Q: What does PBEsol on rescaled r2SCAN geometries give for the Ru_Mo + O_i defect complex in cubic molybdenum in Im-3m (108-site supercell, 4.84 Å apart, sharing 1 host neighbour, O beside 6 Mo) (remark: not checked against measurements; the interaction reaches far, so further shells and periodic images may matter)?
A: The E_bind (> 0 attractive, < 0 repulsive) is 0.237 eV.